Calculated properties

We ran r2SCAN+rVV10//rev-vdW-DF2 on acac ligand loss from adsorbed Ir(acac)(CO) to give Ir(CO)* and acac* on Ir(100) (acac: acetylacetonate) (remark: the same calculation in rev-vdW-DF2 missed its lab check; the saddle is mainly another motion than the bond's breaking) and found that its forward activation barrier from the adsorbed reactant is 0.74 eV.
We ran r2SCAN+rVV10//rev-vdW-DF2 on decomposition of adsorbed CF$_2$C(O)O to adsorbed CF$_2$ and adsorbed CO$_2$ on the Rh(100) surface (remark: the same calculation in rev-vdW-DF2 missed its lab check) and found that its forward activation barrier from the adsorbed reactant is 0.91 eV.
We ran RPBE//rev-vdW-DF2 on the reaction Ru(CH3)Cp(CO)2* → Ru(CH2)Cp(CO)2* + H* on Ru(0001) precovered with 6.3 CH3 per nm² (periodic surface cell of 1.59 square nanometres) (remark: the layer rearranges into a higher form than its reference, and a lower one may exist; the barrier may be too high, as the path starts above the reactants' lowest state; the search may have missed a lower arrangement of the layer; the reactant is unbound in this method, so this means little) and found that its forward activation barrier from the adsorbed reactant is 0.54 eV.
When the surface step Ru(CH$_3$CH(CH$_2$)CH$_3$)F$_4$* → Ru(CH$_3$C(CH$_2$)CH$_3$)F$_4$* + H* on the Al/Ru-terminated RuAl(110) slab is calculated with RPBE//rev-vdW-DF2, the forward activation barrier from the adsorbed reactant is 1.27 eV.
When the dissociation of Mo(N(CH$_3$)$_2$)4* into Mo(CH$_3$NCH$_2$)(N(CH$_3$)$_2$)3* and H* on Mo(110) with 14.3 preadsorbed Al atoms per nm² (periodic surface cell of 1.75 square nanometres) is calculated with optB88-vdW//rev-vdW-DF2 (remark: the same calculation in rev-vdW-DF2 missed its lab check on clean surfaces' barriers; the barrier may be too high, as the path starts above the reactants' lowest state), the forward activation barrier from the adsorbed reactant is 0.89 eV and the saddle-point energy with respect to the gaseous reactant is -0.25 eV.
When Hf(CH$_3$O)(ads) → Hf(ads) + CH$_3$O(ads) on HfN(100) with mixed Hf/N termination is calculated with RPBE//rev-vdW-DF2, the forward activation barrier from the adsorbed reactant is 1.29 eV.
When AlH(CH$_3$)$_2$Cl(a) → Al(CH$_3$)$_2$Cl(a) + H(a) on the Al-terminated (100) face of NiAl is calculated with optB88-vdW//rev-vdW-DF2 (remark: the same calculation in rev-vdW-DF2 missed its lab check; a bond is so stretched that an adsorbate may be little more than its pieces), the forward activation barrier from the adsorbed reactant is 0.76 eV.
We ran rev-vdW-DF2 on the SiHCl$_3$* → SiHCl$_2$* + Cl* step on CoSi$_2$(111) with Si termination and 3.4 EtCp per nm² preadsorbed (periodic surface cell of 1.49 square nanometres) (remark: this method missed its lab check on clean surfaces' barriers; the layer has a lower arrangement that the search missed; the barrier may be too high, as the path starts above the reactants' lowest state; the barrier may be too low, as DFT didn't follow the whole path) and found that its forward activation barrier from the adsorbed reactant is 1.87 eV and its saddle-point energy with respect to the gaseous reactant is 1.46 eV.